Simulation summary

[LDA] Ti2MnIn (space group P4/mmm): formation energy = -0.31 eV/atom